Calculated properties

[PET-OMAD-S (machine-learned potential)] Mg4HfZr3Cu3AgIn4 [R3m]: volume = 19 Å³/atom
[PBEsol] Pd4AgSn [C2/m]: volume = 16 Å³/atom
[PET-OMat-S (machine-learned potential)] Cs3Rb2CuBiSb [R3m]: volume = 45 Å³/atom
[PBEsol] MgNi4P2 [R-3m]: volume = 12 Å³/atom